the Σ25 (710)[001] symmetric tilt grain boundary in diamond-cubic Si / r2SCAN / shortest Si-Si distance: 2.30 Å
(203) symmetric tilt boundary with tilt axis [010] in C11b WSi2 / r2SCAN (remark: a lower structure may exist) / minimum Si-Si distance: 2.23 Å / d_min(Si-W): 2.42 Å / minimum W-W distance: 3.06 Å